DFT results

GGA-PBE gives the (110) tetragonal SiTe₂ surface [I-42d, No. 122] (20.0 Å thin film) an ionization energy of 5.39 eV.
HSE06@PBE predicts that a two-dimensional crystal of monoclinic MoSeTe [Cm, No. 8] (number of layers: 1) (remark: doubtful) has an ionization energy of 4.86 eV.
vdW-DF-cx gives the (110) zinc-blende CdS surface (4.2 Å thin film) an ionization energy of 6.05 eV. When CdS (phase not stated) is measured, the ionisation energy is 6.7 eV (single crystal, (110) face, 1x1 surface).
PBE+D3 predicts that a two-dimensional crystal of rhombohedral Bi₂Te₃ [R-3m, No. 166] (2-layer slab) has an ionization energy of 4.88 eV. Measurements on Bi2Te3 (R-3m) find an ionisation energy of 5.3 eV (photoemission threshold).
revPBE predicts that the (10-10) hexagonal ZnCdMgTe₃ surface [P6₃mc, No. 186] (3.9 Å thin film) has an ionization energy of 5.22 eV.
HSE06@PBE gives a two-dimensional crystal of tetragonal Pb₃MgO₄ [I4mm, No. 107] (number of layers: 1) (remark: doubtful) an ionization energy of 5.25 eV.
r²SCAN+D3(BJ) gives a two-dimensional crystal of tetragonal SnPbO₂ [P4/nmm, No. 129] (number of layers: 1) (remark: doubtful) an ionization energy of 4.37 eV.
r²SCAN gives the (110) surface of Ga4GeS8 [C2/m] (7.0 Å film) (remark: doubtful: the cells may differ in a second way, such as a distortion that only some of them made, so their differences needn't come from the stated change) an ionization energy of 6.73 eV.
DFT-LDA gives a slab cut parallel to the (010) plane of Zn₂MgS₃ (roughly 12 Å in thickness, a {110} face of the cubic parent, outermost sulfur substituted with selenium) an ionization energy of 5.80 eV.
GGA-PBE gives the (11-20) trigonal ZnCdSSe surface [P3m1, No. 156] (8.2 Å thin film) an ionization energy of 5.88 eV.
GGA-PBEsol gives the (11-20) trigonal PbCdSeTe surface [P3m1, No. 156] (9.2 Å thin film) an ionization energy of 4.82 eV.
HSE06+D3(BJ) predicts that the (010) γ-AlH₃ surface (7.3 Å thin film) (remark: doubtful: the cells may differ in a second way, such as a distortion that only some of them made, so their differences needn't come from the stated change) has an ionization energy of 7.85 eV.